revPBE run on lead hexaferrite (P63/mmc) finished: spin moment at the Fe site = 3.62 μB, spin moment at the O site = 0.41 μB